First-principles data

## r-TiO2 (rutile phase), (100) film at 0% biaxial strain, space group P42/mnm, the ideal rutile cell's axes
PBEsol on r2SCAN+rVV10 geometries results
remark: not checked against measurements
average a-axis dynamical effective charge of titanium: 6.28 e
mean Ti BEC along b: 6.29 e
mean Ti Born charge Z* parallel to the c axis: 7.65 e
average a-axis dynamical effective charge of oxygen: -3.14 e
mean O BEC along b: -3.14 e
mean O Born charge Z* parallel to the c axis: -3.83 e